DFT results

When Pd is calculated with optB88-vdW, the Pd spin magnetic moment ms is 0.19 μB.